{"formula": "MgCdZn₃O₅", "sg": "R3m", "case": "-3% (10-10) biaxial strain", "xc": "PBE", "energy relative to the unstrained cell [meV/atom]": 13.04, "mean in-plane stress, positive in tension [GPa]": -5.140}
{"formula": "Hf₂TiN₃", "sg": "Immm", "case": "-1.5% (010) biaxial strain", "xc": "PET-MAD-S 1.6 (machine-learned potential)", "energy relative to the unstrained cell [meV/atom]": 9.143, "mean in-plane stress, positive in tension [GPa]": -9.333}
{"formula": "α-Si₃N₄", "case": "under uniaxial strain of +1.2% in the [0001] direction", "xc": "GFN1-xTB (tight binding)", "energy relative to the unstrained cell [meV/atom]": 1.446, "uniaxial stress, positive in tension [GPa]": 3.294}
{"formula": "MgCd₃Te₄", "sg": "Cm", "case": "+2.4% (010) biaxial strain", "xc": "LDA", "energy relative to the unstrained cell [meV/atom]": 7.871, "mean in-plane stress, positive in tension [GPa]": 1.572}
{"formula": "eta2-AlCu", "sg": "C2/m", "case": "+3% biaxial strain parallel to (001), zero out-of-plane strain", "xc": "PET-OMAD-S (machine-learned potential)", "energy relative to the unstrained cell [meV/atom]": 18.35, "mean in-plane stress, positive in tension [GPa]": 6.692}
{"formula": "Ge5Si", "sg": "Imm2", "case": "-0.5% biaxial strain in the (001) plane", "xc": "GFN1-xTB (tight binding)", "energy relative to the unstrained cell [meV/atom]": 0.435, "mean in-plane stress, positive in tension [GPa]": -0.564}
{"formula": "SrCaTi₂O₆", "sg": "Cmcm", "case": "+2% biaxial strain parallel to (001), zero out-of-plane strain", "xc": "rigid-ion Morse (force field)", "energy relative to the unstrained cell [meV/atom]": 10.57, "mean in-plane stress, positive in tension [GPa]": 6.860}
{"formula": "Sn₃GeSSe₇", "case": "free-standing 2D crystal, +2% equibiaxial in-plane strain", "xc": "MACE-MPA-0 (machine-learned potential)", "energy relative to the unstrained cell [meV/atom]": 7.040, "mean in-plane stress, positive in tension [N/m]": 1.285}